## Si on As's site with added H near the interface of Al2O3 on As-terminated In0.5Ga0.5As(001), 3.8 Å below the upper Al2O3/As-terminated In0.5Ga0.5As(001) interface (interface 1), in the In0.5Ga0.5As
TASK results
remark: one site in one model; shallow levels aren't counted
lowest-energy charge state over the entire In0.5Ga0.5As bandgap: 0.00 e